r²SCAN with HSE06 band edges run on monoclinic Cu6 S8 Se4 Sn3 Zn3 [Cm, monoclinic], Zn vacancy (V_Zn), Wyckoff site 2a, x = 0.51, y = 0, z = 0.51 (remark: further charges may be stable) finished: transition level above valence band (-1/-2) = 0.26 eV, transition level below conduction band (-1/-2) = 0.67 eV